Calculated properties

| compound | system | functional | remark | result |
|---|---|---|---|---|
| CH3CO(ads) → CH3(ads) + CO(ads) on Rh(100) | - | rev-vdW-DF2 | not checked against measurements | reaction energy (each species adsorbed separately) -0.16 eV |
| surface reaction CH3OH_ads → CH2OH_ads + H_ads on Ru(0001) with 5.9 × 10¹⁴ cm⁻² of preadsorbed CH3 | 1.02 nm² cell | optB88-vdW//rev-vdW-DF2 | not checked against measurements | reaction energy (each species adsorbed separately) -0.23 eV |
| reaction Ru(tmm)(CO)2* → Ru(tmm)(CO)* + CO* on Al/Ru-terminated RuAl(110) | tmm: trimethylenemethane | r2SCAN+rVV10//rev-vdW-DF2 | this method puts whole depositions too far uphill; the slab's lower magnetic state isn't used | reaction energy (each species adsorbed separately) -0.11 eV |
| reaction CH3N* → CH2N* + H* on Al-terminated D023-ZrAl3(110) | - | optB88-vdW//rev-vdW-DF2 | not checked against measurements | reaction energy (each species adsorbed separately) 0.28 eV |
| elementary step CH2C(O)O* + * → CHC(O)O* + H* on Ir(100) | - | rev-vdW-DF2 | not checked against measurements | reaction energy (each species adsorbed separately) -0.22 eV |
| dissociation of adsorbed AlH2Cl into AlH2* and Cl* on Al-terminated Ni2Al3(10-11) | - | optB88-vdW//rev-vdW-DF2 | this method puts whole depositions too far uphill | reaction energy (each species adsorbed separately) -0.06 eV |
| SiHCl3* dissociation to SiHCl2* and Cl* on the Ni/Si-terminated NiSi(111) surface at a preadsorbed CO coverage of 8.6 nm⁻² | 1.16 nm² cell | RPBE//rev-vdW-DF2 | not checked against measurements; the surface itself rearranges; the layer rearranges into a higher form than its reference, and a lower one may exist | reaction energy (each species adsorbed separately) 0.81 eV |
| reaction Al(C2H5)2(acac)* → Al(C2H5)2* + acac* on Al/Cu-terminated η2-CuAl(001) (axes b < c < a) | acac: acetylacetonate | optB88-vdW//rev-vdW-DF2 | this method puts whole depositions too far uphill | reaction energy (each species adsorbed separately) 0.97 eV |
| SiI3* dissociation to SiI2* + I* on the CoSi2(110) surface exposing both Co and Si | - | rev-vdW-DF2 | not checked against measurements; an adsorbate has partly split | reaction energy (each species adsorbed separately) -0.35 eV |
| otherwise saturated Cl/Si(001)-(2×1) surface | reaction I* + H* → HI(g) (recombinative desorption) at the two atoms of one dimer (Si-I and Si-H), 2.36 nm² cell | r2SCAN+rVV10 | not checked against measurements | reaction energy (to the separated products) 3.11 eV; reaction energy (to the adsorbed products, before desorption) 2.37 eV; desorption energy of the gaseous product 0.74 eV |
| reaction N2* → 2 N* on Al/Cu-terminated θ-CuAl2(101) | - | r2SCAN+rVV10//rev-vdW-DF2 | not checked against measurements; the surface itself rearranges | reaction energy (each species adsorbed separately) -2.51 eV |